Compound; Space group; Method; Remark; Wulff area ratio A_{hkl}/A_total for the dominant form [%]
YCoZn₁₁; C2/m, #12; r2SCAN+rVV10; 38% if the elements aren't told apart; 22